DFT results

TASK predicts that orthorhombic Ni<sub>5</sub>Hf (space group Cmmm) (under biaxial strain of -3% in the (100) plane) (remark: doubtful: the average over energy may be far from the value at the Fermi level itself, and can even change the other way) has an average DOS within approximately ±0.2 eV of the Fermi level of 0.850 states/eV per atom.
r²SCAN+rVV10 gives WRu2Ni (space group P4/mmm) an average DOS within approximately ±0.2 eV of the Fermi level of 0.514 states/eV per atom and an average v<sub>F</sub> of 5.080 10⁵ m/s.
DFT-LDA gives tetragonal W<sub>2</sub>S (space group P4/nmm) an average DOS within approximately ±0.2 eV of the Fermi level of 0.584 states/eV per atom.
SCAN gives tetragonal ZnInMg<sub>2</sub>Sr (space group I4mm) an average DOS within approximately ±0.2 eV of the Fermi level of 0.588 states/eV per atom.
rev-vdW-DF2 predicts that famatinite Cu3SbS4 (space group I-42m) (+2% uniaxial strain along [100]) has an average DOS within approximately ±0.2 eV of the Fermi level of 0.206 states/eV per atom.
HSE06 hybrid DFT gives tetragonal ZnCaGe (space group P4/nmm) an average DOS within approximately ±0.2 eV of the Fermi level of 0.175 states/eV per atom.
WC predicts that rhombohedral SnPd<sub>2</sub>Ba (space group R-3m) has an average DOS within approximately ±0.2 eV of the Fermi level of 0.614 states/eV per atom and an average v<sub>F</sub> of 5.848 10⁵ m/s.
HSE06 hybrid DFT gives YRhC2 (space group Amm2) (+2% uniaxial strain along [010], other dimensions held) an average DOS within approximately ±0.2 eV of the Fermi level of 0.116 states/eV per atom, a strain energy per atom of 5.854 meV/atom and a uniaxial stress (tension positive) of 6.962 GPa.
WC gives rhombohedral CuCo<sub>3</sub>Ta<sub>2</sub> (space group R-3m) ([0001], [1-100] shear strain component = +6.75%) an average DOS within approximately ±0.2 eV of the Fermi level of 1.066 states/eV per atom, a strain energy per atom of 18.80 meV/atom and a τ of 7.276 GPa.
SG4 gives orthorhombic Ti<sub>2</sub>Nb<sub>2</sub>CN<sub>2</sub> (space group Imm2) an average DOS within approximately ±0.2 eV of the Fermi level of 0.473 states/eV per atom.
rSCAN gives tetragonal VB (space group I4<sub>1</sub>/amd) an average DOS within approximately ±0.2 eV of the Fermi level of 0.329 states/eV per atom and an energy difference ΔE with respect to the Cmcm phase of 10.97 meV/atom.
DFT (PBEsol) gives rhombohedral Cu<sub>4</sub>RbP<sub>3</sub> (space group R-3m) an average DOS within approximately ±0.2 eV of the Fermi level of 0.452 states/eV per atom, a Voigt–Reuss–Hill shear modulus of 29.20 GPa, an isotropic Young's modulus in the Voigt–Reuss–Hill (VRH) scheme of 76.90 GPa, a C11 of 115.5 GPa, a C12 of 61.85 GPa and a C13 of 37.99 GPa.
r²SCAN-L gives WRu2Cu (space group Fm-3m) an average DOS within approximately ±0.2 eV of the Fermi level of 1.104 states/eV per atom and an average v<sub>F</sub> of 3.014 10⁵ m/s.
HSE06 hybrid DFT gives Ir2CuZn3 (space group Cmmm) (on the lattice of Ir2AuZn3) an average DOS within approximately ±0.2 eV of the Fermi level of 0.141 states/eV per atom.
DFT (PBEsol) predicts that DyY2Si6 (space group R-3m) has an average DOS within approximately ±0.2 eV of the Fermi level of 1.101 states/eV per atom, a degree of spin polarisation around E<sub>F</sub> of -49.66 % and a maximum site-projected spin moment of 4.624 Bohr magnetons.
SCAN predicts that hexagonal SnRh (space group P6<sub>3</sub>/mmc) has an average DOS within approximately ±0.2 eV of the Fermi level of 0.363 states/eV per atom and an average v<sub>F</sub> of 8.008 10⁵ m/s.